Relaxed structures from a DFT study of the reaction O-H* + Sb(OEt)3 → O-Sb(OEt)2* + EtOH (first ligand exchange) on hydroxylated monoclinic HfO2(-111), with 2.3 terminal OH and 2.3 bridging OH per nm²

They can include metastable forms and reference structures, such as a clean host or a free molecule. Learned potentials proposed many of the starting structures, and made any amorphous part.

A slab (C6H27Hf36O81Sb), relaxed in r2SCAN+rVV10 with the first 45 atoms held:
151
Lattice="11.8704 0 0 -4.9449 11.0328 0 0 0 30" pbc="T T F"
H 5.751 0.775 6.004
H 0.148 4.439 6
H 6.411 8.122 6.001
O 6.536 0.742 6.556
O 0.933 4.409 6.553
O 7.196 8.091 6.554
H 7.313 2.317 6.789
H 1.708 5.995 6.787
H -3.897 9.674 6.787
O 7.827 3.063 7.194
O 2.221 6.74 7.193
O -3.384 10.418 7.194
O 10.59 0.437 7.717
O 4.985 4.115 7.717
O -0.62 7.793 7.717
O 4.18 0.523 7.891
O -1.425 4.201 7.891
O 4.84 7.878 7.891
O 1.743 1.992 8.309
Hf 9.5 2.307 8.263
O 8.008 5.67 8.308
Hf 3.895 5.984 8.263
O 2.403 9.348 8.307
Hf -1.71 9.662 8.263
Hf 6.26 0.164 8.485
O 8.253 0.694 8.528
Hf 3.756 2.563 8.468
Hf 0.655 3.841 8.484
O 2.648 4.372 8.528
Hf -1.849 6.241 8.467
Hf 6.92 7.519 8.484
O -2.957 8.05 8.527
Hf 4.416 9.918 8.467
Hf 0.508 0.409 8.787
Hf 6.774 4.087 8.787
Hf 1.168 7.764 8.787
O 5.817 2.115 9.188
O 0.213 5.793 9.187
O 6.478 9.47 9.187
O -0.555 2.245 9.378
O 5.71 5.923 9.378
O 0.105 9.6 9.378
O 8.502 3.201 9.729
O 2.897 6.879 9.728
O -2.708 10.556 9.728
O 3.695 2.767 10.432
O -1.904 6.443 10.434
O 4.357 10.11 10.434
O 6.613 0.142 10.785
O 1.009 3.824 10.789
O 7.269 7.506 10.793
O 0.206 0.296 10.937
O 6.469 3.982 10.943
O 0.866 7.654 10.936
Hf 5.491 1.977 11.289
Hf -0.11 5.655 11.298
Hf 6.152 9.329 11.294
Hf -0.267 2.274 11.545
Hf 0.39 9.628 11.543
O 4.224 0.41 11.615
O -1.375 4.089 11.624
Hf 5.994 5.96 11.589
O 4.885 7.769 11.636
O 9.625 1.679 11.664
Hf 8.511 3.495 11.743
O 4.023 5.357 11.688
O -1.589 9.038 11.67
Hf 2.911 7.165 11.756
Hf -2.699 10.85 11.751
Hf 8.361 0.122 11.975
Hf 2.751 3.796 11.988
Hf -2.849 7.476 11.981
O 8.045 5.474 12.342
O 1.77 1.791 12.356
O 2.431 9.139 12.362
O 7.236 1.957 12.49
O 1.64 5.634 12.502
O -3.979 9.305 12.517
O 4.542 2.992 12.833
O -1.051 6.696 12.839
O 5.22 10.367 12.842
O -0.288 2.501 13.579
O 5.996 6.219 13.622
O 0.371 9.879 13.575
O 8.813 3.517 13.909
O -2.41 10.872 13.92
O 3.208 7.198 13.974
O 8.024 0.003 14.056
O 2.415 3.645 14.085
O -3.172 7.333 14.08
Hf 1.469 1.675 14.513
Hf 7.741 5.348 14.475
Hf 2.12 9.04 14.5
O 5.602 1.372 14.729
O -0.006 5.059 14.687
Hf 7.592 1.926 14.794
Hf 4.495 3.177 14.789
Hf 1.987 5.588 14.842
Hf -1.103 6.88 14.802
O 6.252 8.75 14.803
Hf -3.618 9.271 14.806
Hf 5.158 10.6 14.797
O 0.254 0.088 15.028
Hf -1.253 3.472 15.028
O 6.515 3.76 14.982
O 0.901 7.446 15.011
Hf -0.606 10.814 15.036
Hf 4.965 7.214 15.138
O 9.657 1.572 15.416
O 4.09 5.166 15.373
O -1.55 8.921 15.415
O 3.906 9.106 15.535
O 3.264 1.643 15.578
O -2.324 5.331 15.567
O 0.419 2.722 16.097
O 6.783 6.323 16.119
O 1.076 10.073 16.099
H 0.928 3.481 16.495
H 7.268 7.108 16.512
H 1.59 10.826 16.493
O 7.295 1.363 16.736
O 1.652 5.029 16.733
O 7.991 8.623 16.737
O 4.499 6.95 17.243
H -3.061 8.579 17.24
H 8.097 1.311 17.263
H 2.299 5.057 17.464
H 2.247 8.421 17.619
Sb 5.238 5.088 17.782
H 4.71 8.88 17.923
C 4.255 7.95 18.271
H 8.043 5.733 18.368
C 2.776 8.115 18.521
O 3.52 4.965 18.789
H 2.347 7.183 18.888
H 4.781 7.63 19.172
H 7.654 8.049 19.237
H 4.038 3.01 19.333
O 6.188 5.829 19.341
H 2.624 8.891 19.276
H 2.33 3.43 19.431
C 7.616 5.902 19.367
C 3.339 3.814 19.617
H -2.747 7.335 19.934
C 8.034 7.26 19.888
H 7.994 5.108 20.021
H 7.637 7.418 20.892
C 3.525 4.173 21.075
H 4.536 4.546 21.248
H 2.82 4.955 21.361
H 3.354 3.302 21.712

A slab (C6H27Hf36O81Sb), relaxed in r2SCAN+rVV10 with the first 45 atoms held:
151
Lattice="11.8704 0 0 -4.9449 11.0328 0 0 0 30" pbc="T T F"
H 5.751 0.775 6.004
H 0.148 4.439 6
H 6.411 8.122 6.001
O 6.536 0.742 6.556
O 0.933 4.409 6.553
O 7.196 8.091 6.554
H 7.313 2.317 6.789
H 1.708 5.995 6.787
H -3.897 9.674 6.787
O 7.827 3.063 7.194
O 2.221 6.74 7.193
O -3.384 10.418 7.194
O 10.59 0.437 7.717
O 4.985 4.115 7.717
O -0.62 7.793 7.717
O 4.18 0.523 7.891
O -1.425 4.201 7.891
O 4.84 7.878 7.891
O 1.743 1.992 8.309
Hf 9.5 2.307 8.263
O 8.008 5.67 8.308
Hf 3.895 5.984 8.263
O 2.403 9.348 8.307
Hf -1.71 9.662 8.263
Hf 6.26 0.164 8.485
O 8.253 0.694 8.528
Hf 3.756 2.563 8.468
Hf 0.655 3.841 8.484
O 2.648 4.372 8.528
Hf -1.849 6.241 8.467
Hf 6.92 7.519 8.484
O -2.957 8.05 8.527
Hf 4.416 9.918 8.467
Hf 0.508 0.409 8.787
Hf 6.774 4.087 8.787
Hf 1.168 7.764 8.787
O 5.817 2.115 9.188
O 0.213 5.793 9.187
O 6.478 9.47 9.187
O -0.555 2.245 9.378
O 5.71 5.923 9.378
O 0.105 9.6 9.378
O 8.502 3.201 9.729
O 2.897 6.879 9.728
O -2.708 10.556 9.728
O 3.696 2.768 10.433
O -1.904 6.443 10.434
O 4.357 10.111 10.434
O 6.613 0.143 10.785
O 1.009 3.824 10.79
O 7.269 7.506 10.793
O 0.206 0.297 10.938
O 6.469 3.981 10.943
O 0.866 7.655 10.936
Hf 5.491 1.977 11.289
Hf -0.111 5.655 11.298
Hf 6.152 9.329 11.295
Hf -0.267 2.274 11.546
Hf 0.39 9.629 11.543
O 4.224 0.41 11.615
O -1.375 4.089 11.624
Hf 5.994 5.96 11.587
O 4.884 7.769 11.635
O 9.626 1.679 11.664
Hf 8.512 3.494 11.743
O 4.023 5.357 11.689
O -1.589 9.038 11.67
Hf 2.91 7.166 11.756
Hf -2.7 10.849 11.751
Hf 8.361 0.122 11.975
Hf 2.751 3.796 11.989
Hf -2.85 7.476 11.981
O 8.047 5.473 12.34
O 1.77 1.79 12.357
O 2.43 9.141 12.361
O 7.236 1.957 12.49
O 1.639 5.634 12.503
O -3.979 9.305 12.517
O 4.542 2.991 12.835
O -1.051 6.696 12.838
O 5.22 10.366 12.843
O -0.288 2.5 13.58
O 5.998 6.22 13.62
O 0.371 9.881 13.575
O 8.813 3.516 13.909
O -2.41 10.871 13.922
O 3.207 7.202 13.971
O 8.025 0.003 14.056
O 2.413 3.643 14.087
O -3.172 7.334 14.08
Hf 1.47 1.674 14.513
Hf 7.742 5.348 14.473
Hf 2.121 9.041 14.5
O 5.602 1.372 14.733
O -0.006 5.058 14.687
Hf 7.593 1.925 14.796
Hf 4.495 3.176 14.791
Hf 1.986 5.591 14.839
Hf -1.103 6.881 14.801
O 6.252 8.749 14.804
Hf -3.619 9.27 14.811
Hf 5.158 10.599 14.798
O 0.253 0.087 15.031
Hf -1.253 3.472 15.029
O 6.517 3.759 14.985
O 0.9 7.447 15.008
Hf -0.606 10.814 15.038
Hf 4.965 7.212 15.133
O 9.658 1.573 15.417
O 4.085 5.173 15.356
O -1.55 8.921 15.417
O 3.906 9.105 15.535
O 3.264 1.642 15.579
O -2.323 5.333 15.562
O 0.42 2.723 16.1
O 6.78 6.309 16.116
O 1.076 10.072 16.101
H 0.929 3.479 16.499
H 7.263 7.089 16.514
H 1.591 10.825 16.494
O 7.299 1.354 16.735
O 1.653 5.043 16.736
O 7.987 8.627 16.742
O 4.5 6.938 17.239
H 8.1 1.308 17.265
H -3.067 8.603 17.25
H 2.284 5.095 17.477
H 2.336 8.508 17.682
H 8.089 4.277 17.787
Sb 5.194 5.055 17.76
H 4.824 8.861 17.897
C 4.34 7.954 18.269
H 7.968 6.646 18.573
C 2.88 8.184 18.569
C 8.334 4.534 18.822
O 3.514 5.001 18.835
H 9.421 4.636 18.886
H 2.425 7.272 18.954
H 3.908 2.985 19.243
C 7.662 5.831 19.24
H 4.885 7.617 19.151
O 6.24 5.746 19.284
H 2.787 8.968 19.325
H 2.246 3.525 19.463
H 8.02 3.712 19.468
C 3.29 3.821 19.611
H 7.977 6.103 20.252
C 3.58 4.08 21.073
H 4.624 4.366 21.209
H 2.955 4.895 21.441
H 3.377 3.188 21.67

A slab (C6H27Hf36O81Sb), relaxed in r2SCAN+rVV10 with the first 45 atoms held:
151
Lattice="11.8704 0 0 -4.9449 11.0328 0 0 0 30" pbc="T T F"
H 5.751 0.775 6.004
H 0.148 4.439 6
H 6.411 8.122 6.001
O 6.536 0.742 6.556
O 0.933 4.409 6.553
O 7.196 8.091 6.554
H 7.313 2.317 6.789
H 1.708 5.995 6.787
H -3.897 9.674 6.787
O 7.827 3.063 7.194
O 2.221 6.74 7.193
O -3.384 10.418 7.194
O 10.59 0.437 7.717
O 4.985 4.115 7.717
O -0.62 7.793 7.717
O 4.18 0.523 7.891
O -1.425 4.201 7.891
O 4.84 7.878 7.891
O 1.743 1.992 8.309
Hf 9.5 2.307 8.263
O 8.008 5.67 8.308
Hf 3.895 5.984 8.263
O 2.403 9.348 8.307
Hf -1.71 9.662 8.263
Hf 6.26 0.164 8.485
O 8.253 0.694 8.528
Hf 3.756 2.563 8.468
Hf 0.655 3.841 8.484
O 2.648 4.372 8.528
Hf -1.849 6.241 8.467
Hf 6.92 7.519 8.484
O -2.957 8.05 8.527
Hf 4.416 9.918 8.467
Hf 0.508 0.409 8.787
Hf 6.774 4.087 8.787
Hf 1.168 7.764 8.787
O 5.817 2.115 9.188
O 0.213 5.793 9.187
O 6.478 9.47 9.187
O -0.555 2.245 9.378
O 5.71 5.923 9.378
O 0.105 9.6 9.378
O 8.502 3.201 9.729
O 2.897 6.879 9.728
O -2.708 10.556 9.728
O 3.696 2.768 10.433
O -1.906 6.442 10.434
O 4.357 10.109 10.434
O 6.613 0.143 10.785
O 1.008 3.823 10.789
O 7.269 7.505 10.793
O 0.206 0.297 10.937
O 6.469 3.982 10.943
O 0.866 7.654 10.936
Hf 5.491 1.977 11.289
Hf -0.111 5.654 11.297
Hf 6.152 9.329 11.294
Hf -0.267 2.274 11.545
Hf 0.39 9.628 11.541
O 4.224 0.411 11.613
O -1.375 4.089 11.626
Hf 5.994 5.959 11.589
O 4.885 7.768 11.64
O 9.624 1.68 11.664
Hf 8.51 3.496 11.744
O 4.023 5.356 11.687
O -1.589 9.038 11.67
Hf 2.911 7.164 11.756
Hf -2.699 10.85 11.751
Hf 8.361 0.123 11.975
Hf 2.751 3.796 11.988
Hf -2.85 7.475 11.981
O 8.044 5.474 12.346
O 1.771 1.79 12.357
O 2.43 9.138 12.361
O 7.234 1.958 12.491
O 1.64 5.633 12.5
O -3.978 9.305 12.516
O 4.543 2.993 12.835
O -1.051 6.697 12.837
O 5.222 10.369 12.842
O -0.289 2.496 13.579
O 5.993 6.212 13.624
O 0.372 9.884 13.573
O 8.808 3.517 13.911
O -2.408 10.872 13.921
O 3.207 7.191 13.971
O 8.025 0.005 14.054
O 2.415 3.645 14.086
O -3.172 7.334 14.08
Hf 1.47 1.675 14.514
Hf 7.736 5.349 14.483
Hf 2.116 9.037 14.497
O 5.603 1.372 14.737
O -0.008 5.056 14.677
Hf 7.592 1.924 14.797
Hf 4.495 3.178 14.792
Hf 1.987 5.587 14.839
Hf -1.104 6.878 14.799
O 6.254 8.754 14.803
Hf -3.615 9.272 14.806
Hf 5.158 10.602 14.796
O 0.255 0.088 15.032
Hf -1.255 3.473 15.025
O 6.515 3.759 14.997
O 0.9 7.443 15.005
Hf -0.603 10.812 15.039
Hf 4.968 7.219 15.132
O 9.658 1.573 15.417
O 4.087 5.162 15.388
O -1.544 8.92 15.411
O 3.903 9.104 15.519
O 3.264 1.643 15.578
O -2.325 5.331 15.567
O 0.419 2.726 16.097
O 6.775 6.337 16.119
O 1.08 10.063 16.102
H 0.923 3.495 16.484
H 7.268 7.114 16.513
H 1.596 10.82 16.489
O 7.308 1.333 16.734
O 1.632 5.044 16.73
O -3.858 8.626 16.738
O 4.488 6.993 17.235
H -3.027 8.576 17.22
H 8.115 1.276 17.253
H 2.255 5.07 17.481
H 5.474 9.471 17.669
Sb 5.201 5.148 17.825
H 3.151 8.436 17.794
C 4.032 7.955 18.223
H 3.742 2.314 18.445
H 2.035 2.753 18.545
C 5.1 8.965 18.562
H 7.966 5.304 18.715
O 3.467 5.033 18.807
H 7.795 7.036 19.005
H 5.949 8.488 19.05
C 2.956 2.661 19.122
H 3.728 7.391 19.104
H 4.685 9.717 19.238
O 6.09 5.941 19.396
C 7.512 6.047 19.39
C 3.327 3.983 19.768
H 2.81 1.893 19.885
H 4.25 3.884 20.354
H 2.544 4.301 20.462
C 8.032 5.857 20.797
H 9.117 5.98 20.825
H 7.784 4.862 21.167
H 7.582 6.592 21.466

A slab (C6H27Hf36O81Sb), relaxed in r2SCAN+rVV10 with the first 45 atoms held:
151
Lattice="11.8704 0 0 -4.9449 11.0328 0 0 0 30" pbc="T T F"
H 5.751 0.775 6.004
H 0.148 4.439 6
H 6.411 8.122 6.001
O 6.536 0.742 6.556
O 0.933 4.409 6.553
O 7.196 8.091 6.554
H 7.313 2.317 6.789
H 1.708 5.995 6.787
H -3.897 9.674 6.787
O 7.827 3.063 7.194
O 2.221 6.74 7.193
O -3.384 10.418 7.194
O 10.59 0.437 7.717
O 4.985 4.115 7.717
O -0.62 7.793 7.717
O 4.18 0.523 7.891
O -1.425 4.201 7.891
O 4.84 7.878 7.891
O 1.743 1.992 8.309
Hf 9.5 2.307 8.263
O 8.008 5.67 8.308
Hf 3.895 5.984 8.263
O 2.403 9.348 8.307
Hf -1.71 9.662 8.263
Hf 6.26 0.164 8.485
O 8.253 0.694 8.528
Hf 3.756 2.563 8.468
Hf 0.655 3.841 8.484
O 2.648 4.372 8.528
Hf -1.849 6.241 8.467
Hf 6.92 7.519 8.484
O -2.957 8.05 8.527
Hf 4.416 9.918 8.467
Hf 0.508 0.409 8.787
Hf 6.774 4.087 8.787
Hf 1.168 7.764 8.787
O 5.817 2.116 9.188
O 0.213 5.793 9.187
O 6.478 9.47 9.187
O -0.556 2.245 9.378
O 5.71 5.923 9.378
O 0.104 9.6 9.378
O 8.502 3.201 9.728
O 2.897 6.879 9.728
O -2.708 10.556 9.728
O 3.697 2.773 10.44
O -1.898 6.442 10.434
O 4.356 10.121 10.433
O 6.608 0.154 10.788
O 1.018 3.828 10.8
O 7.272 7.506 10.788
O 0.202 0.295 10.936
O 6.469 3.98 10.946
O 0.868 7.651 10.94
Hf 5.478 1.989 11.315
Hf -0.105 5.65 11.296
Hf 6.149 9.332 11.292
Hf -0.265 2.278 11.54
Hf 0.391 9.635 11.536
O 4.219 0.408 11.614
O -1.377 4.09 11.615
Hf 5.994 5.961 11.577
O 4.879 7.772 11.61
O 9.624 1.68 11.665
Hf 8.511 3.489 11.742
O 4.022 5.361 11.697
O -1.587 9.031 11.67
Hf -2.702 10.844 11.748
Hf 2.912 7.176 11.75
Hf 8.355 0.126 11.978
Hf 2.779 3.781 12.016
Hf -2.847 7.471 11.976
O 8.054 5.47 12.333
O 2.423 9.158 12.345
O 1.762 1.782 12.352
O 7.232 1.956 12.51
O 1.644 5.63 12.525
O -3.984 9.299 12.512
O -1.044 6.681 12.847
O 5.209 10.364 12.845
O 4.54 2.974 12.884
O -0.297 2.519 13.572
O 6.024 6.259 13.593
O 0.374 9.892 13.573
O 8.807 3.519 13.909
O 3.197 7.259 13.937
O -2.419 10.849 13.904
O 8.02 0.002 14.071
O 2.39 3.619 14.107
O -3.164 7.337 14.075
Hf 1.46 1.664 14.495
Hf 7.746 5.352 14.459
Hf 2.122 9.056 14.493
O 5.598 1.387 14.815
Hf 7.58 1.937 14.809
O -0.004 5.071 14.757
Hf 1.996 5.605 14.771
Hf -1.104 6.884 14.807
O 6.246 8.755 14.781
Hf -3.629 9.27 14.791
Hf 5.152 10.59 14.802
Hf 4.467 3.203 14.913
O 0.243 0.084 15.03
Hf -1.258 3.468 15.031
O 6.523 3.786 15.031
O 0.908 7.451 15.021
Hf -0.616 10.81 15.034
Hf 4.962 7.195 15.108
O 4.082 5.237 15.187
O 9.658 1.576 15.419
O -1.556 8.924 15.431
O 3.227 1.589 15.559
O -2.338 5.337 15.564
O 3.906 9.091 15.563
O 0.414 2.711 16.1
O 6.767 6.364 16.078
O 1.072 10.062 16.116
H 0.943 3.476 16.458
H 7.266 7.159 16.46
H 1.594 10.813 16.495
O 1.811 4.959 16.704
O 7.973 8.599 16.727
O 7.344 1.361 16.764
H 2.647 4.674 17.092
H 8.183 1.287 17.228
O 4.472 3.617 17.25
H -3.071 8.539 17.214
O 4.564 6.82 17.291
H 2.875 7.983 17.361
H 5.026 1.661 17.617
H 2.511 1.818 17.786
Sb 5.624 5.189 17.991
C 3.53 7.476 18.07
C 4.527 2.472 18.152
H 4.747 9.194 18.473
C 3.148 2.083 18.627
H 2.934 6.72 18.575
H 5.171 2.718 19.006
C 4.142 8.471 19.024
H 2.671 2.892 19.181
H 3.226 1.22 19.294
H 3.355 9.011 19.555
H 2.716 4.88 19.68
O 4.766 5.239 19.751
H 4.778 7.971 19.758
C 3.495 5.194 20.385
H 3.238 6.206 20.724
H 3.801 3.242 21.251
C 3.554 4.255 21.57
H 2.589 4.23 22.082
H 4.314 4.587 22.278

A slab (C4H21Hf36O80Sb), relaxed in r2SCAN+rVV10 with the first 45 atoms held:
142
Lattice="11.8704 0 0 -4.9449 11.0328 0 0 0 30" pbc="T T F"
H 5.751 0.775 6.004
H 0.148 4.439 6
H 6.411 8.122 6.001
O 6.536 0.742 6.556
O 0.933 4.409 6.553
O 7.196 8.091 6.554
H 7.313 2.317 6.789
H 1.708 5.995 6.787
H -3.897 9.674 6.787
O 7.827 3.063 7.194
O 2.221 6.74 7.193
O -3.384 10.418 7.194
O 10.59 0.437 7.717
O 4.985 4.115 7.717
O -0.62 7.793 7.717
O 4.18 0.523 7.891
O -1.425 4.201 7.891
O 4.84 7.878 7.891
O 1.743 1.992 8.309
Hf 9.5 2.307 8.263
O 8.008 5.67 8.308
Hf 3.895 5.984 8.263
O 2.403 9.348 8.307
Hf -1.71 9.662 8.263
Hf 6.26 0.164 8.485
O 8.253 0.694 8.528
Hf 3.756 2.563 8.468
Hf 0.655 3.841 8.484
O 2.648 4.372 8.528
Hf -1.849 6.241 8.467
Hf 6.92 7.519 8.484
O -2.957 8.05 8.527
Hf 4.416 9.918 8.467
Hf 0.508 0.409 8.787
Hf 6.774 4.087 8.787
Hf 1.168 7.764 8.787
O 5.817 2.115 9.188
O 0.213 5.793 9.187
O 6.478 9.47 9.187
O -0.555 2.245 9.378
O 5.71 5.923 9.378
O 0.105 9.6 9.378
O 8.502 3.201 9.729
O 2.897 6.879 9.728
O -2.708 10.556 9.728
O 3.696 2.755 10.433
O -1.91 6.44 10.431
O 4.359 10.121 10.434
O 6.609 0.147 10.795
O 1.009 3.819 10.784
O 7.273 7.503 10.789
O 0.207 0.299 10.938
O 6.471 3.976 10.936
O 0.864 7.66 10.941
Hf 5.493 1.974 11.294
Hf -0.11 5.65 11.286
Hf 6.15 9.334 11.294
Hf -0.268 2.272 11.546
Hf 5.996 5.953 11.545
O 4.227 0.411 11.634
O -1.379 4.087 11.614
O 4.887 7.769 11.621
Hf 0.387 9.634 11.593
O 9.625 1.679 11.676
O 4.02 5.362 11.669
Hf 2.902 7.179 11.748
O -1.588 9.032 11.683
Hf 8.513 3.491 11.75
Hf -2.69 10.848 11.756
Hf 8.357 0.119 11.987
Hf 2.758 3.802 11.974
Hf -2.851 7.469 11.979
O 1.775 1.784 12.363
O 8.036 5.465 12.354
O 2.431 9.156 12.357
O 7.233 1.952 12.511
O 1.63 5.637 12.489
O -3.971 9.313 12.504
O 4.561 3.014 12.835
O -1.056 6.672 12.828
O 5.209 10.358 12.844
O -0.282 2.53 13.575
O 5.987 6.203 13.58
O 0.356 9.857 13.63
O 8.806 3.518 13.923
O 3.202 7.194 13.914
O -2.382 10.866 13.973
O 2.426 3.685 14.052
O -3.184 7.326 14.075
O 3.091 11.021 14.084
Hf 1.474 1.684 14.507
Hf 7.743 5.354 14.503
Hf 2.112 9.034 14.507
O 0 5.043 14.729
O 6.264 8.744 14.738
O 5.591 1.402 14.798
Hf 7.589 1.925 14.815
Hf 4.499 3.244 14.79
Hf 1.992 5.6 14.803
Hf -1.093 6.846 14.784
Hf -3.628 9.284 14.778
Hf 5.151 10.565 14.805
O 0.236 0.098 14.981
Hf -1.258 3.451 15.039
O 6.518 3.779 15.011
Hf 4.998 7.151 15.028
O 0.909 7.424 15.016
Hf -0.612 10.866 15.178
O 9.664 1.563 15.418
O 4.062 5.259 15.419
O -1.533 8.824 15.426
O 3.254 1.761 15.529
O -2.337 5.33 15.576
O 3.937 9.011 15.563
O 0.42 2.702 16.104
O 6.69 6.399 16.105
O 1.181 10.062 16.089
H 0.939 3.456 16.496
H 7.2 7.129 16.513
H 1.688 10.803 16.505
O 1.702 4.987 16.726
O -3.793 8.842 16.745
O 7.33 1.364 16.762
O -1.349 10.66 17.205
H 8.139 1.333 17.279
H 2.492 4.949 17.271
H 4.633 1.335 17.652
Sb -2.167 8.834 17.801
H 1.078 0.323 18.147
C 4.071 0.571 18.196
H 3.205 1.049 18.656
H 0.838 10.416 18.742
H 6.85 10.176 18.761
C -4.105 10.723 19.014
C 0.022 10.954 19.227
O -3.05 9.799 19.275
H 5.4 0.695 19.863
H -0.538 10.272 19.868
H -0.179 1.262 20.074
C 0.626 0.543 20.246
H 1.532 1.096 20.498
H -4.585 10.952 21.1

A slab (C4H21Hf36O80Sb), relaxed in r2SCAN+rVV10 with the first 45 atoms held:
142
Lattice="11.8704 0 0 -4.9449 11.0328 0 0 0 30" pbc="T T F"
H 5.751 0.775 6.004
H 0.148 4.439 6
H 6.411 8.122 6.001
O 6.536 0.742 6.556
O 0.933 4.409 6.553
O 7.196 8.091 6.554
H 7.313 2.317 6.789
H 1.708 5.995 6.787
H -3.897 9.674 6.787
O 7.827 3.063 7.194
O 2.221 6.74 7.193
O -3.384 10.418 7.194
O 10.59 0.437 7.717
O 4.985 4.115 7.717
O -0.62 7.793 7.717
O 4.18 0.523 7.891
O -1.425 4.201 7.891
O 4.84 7.878 7.891
O 1.743 1.992 8.309
Hf 9.5 2.307 8.263
O 8.008 5.67 8.308
Hf 3.895 5.984 8.263
O 2.403 9.348 8.307
Hf -1.71 9.662 8.263
Hf 6.26 0.164 8.485
O 8.253 0.694 8.528
Hf 3.756 2.563 8.468
Hf 0.655 3.841 8.484
O 2.648 4.372 8.528
Hf -1.849 6.241 8.467
Hf 6.92 7.519 8.484
O -2.957 8.05 8.527
Hf 4.416 9.918 8.467
Hf 0.508 0.409 8.787
Hf 6.774 4.087 8.787
Hf 1.168 7.764 8.787
O 5.817 2.115 9.188
O 0.213 5.793 9.187
O 6.478 9.47 9.187
O -0.555 2.245 9.378
O 5.71 5.923 9.378
O 0.105 9.6 9.378
O 8.502 3.201 9.729
O 2.897 6.879 9.728
O -2.708 10.556 9.728
O 3.699 2.758 10.434
O -1.909 6.442 10.431
O 4.358 10.121 10.435
O 6.61 0.148 10.796
O 1.01 3.82 10.784
O 7.273 7.503 10.788
O 0.206 0.298 10.938
O 6.471 3.976 10.937
O 0.864 7.661 10.942
Hf 5.494 1.974 11.295
Hf -0.109 5.651 11.285
Hf 6.15 9.334 11.293
Hf -0.268 2.273 11.541
Hf 5.996 5.953 11.545
O 4.225 0.412 11.629
O -1.38 4.088 11.609
O 4.887 7.768 11.619
Hf 0.387 9.637 11.596
O 9.624 1.679 11.676
Hf 8.513 3.49 11.75
O 4.021 5.362 11.671
Hf 2.902 7.18 11.748
O -1.588 9.032 11.686
Hf -2.689 10.847 11.756
Hf 8.357 0.118 11.987
Hf 2.759 3.802 11.975
Hf -2.852 7.468 11.979
O 1.774 1.785 12.357
O 8.036 5.466 12.355
O 2.43 9.155 12.358
O 7.232 1.951 12.513
O 1.63 5.637 12.489
O -3.974 9.309 12.504
O 4.563 3.011 12.84
O -1.057 6.67 12.828
O 5.21 10.355 12.846
O -0.284 2.535 13.568
O 5.989 6.208 13.581
O 0.364 9.879 13.632
O 8.806 3.52 13.922
O 3.203 7.195 13.915
O -2.387 10.863 13.967
O 2.426 3.687 14.052
O -3.182 7.327 14.078
O 3.092 11.022 14.085
Hf 1.469 1.683 14.495
Hf 7.744 5.353 14.504
Hf 2.112 9.038 14.507
O 0.001 5.047 14.727
O 5.596 1.403 14.819
Hf 7.593 1.925 14.815
Hf 4.497 3.24 14.796
Hf 1.993 5.601 14.801
Hf -1.091 6.847 14.78
O 6.267 8.744 14.754
Hf -3.626 9.286 14.776
Hf 5.151 10.565 14.807
O 0.236 0.097 14.982
Hf -1.256 3.453 15.036
O 6.519 3.779 15.013
Hf 4.998 7.151 15.03
O 0.909 7.427 15.011
Hf -0.614 10.871 15.192
O 9.673 1.565 15.411
O 4.064 5.258 15.42
O -1.525 8.842 15.402
O 3.246 1.744 15.503
O -2.336 5.331 15.575
O 3.935 9.012 15.564
O 0.424 2.707 16.093
O 6.691 6.396 16.109
O 1.178 10.057 16.097
H 0.943 3.459 16.49
H 7.203 7.122 16.518
H 1.695 10.792 16.512
O 1.706 4.988 16.725
O 7.366 1.348 16.761
O -3.757 8.852 16.754
H 8.188 1.314 17.257
H 2.497 4.951 17.269
O -1.3 10.669 17.274
H 5.07 2.093 17.496
H 1.026 0.553 17.796
Sb -2.106 8.787 17.77
H 3.377 2.209 18.074
C 4.363 1.79 18.272
C 4.302 0.284 18.399
H 0.368 10.902 18.479
C 0.737 0.545 18.848
H 6.903 9.567 18.832
H -0.251 1.007 18.921
H 4.74 2.192 19.215
H 3.737 0.012 19.292
H 1.441 1.164 19.408
O -2.967 9.533 19.379
C -4.245 10.165 19.397
H 7.309 10.171 20.445
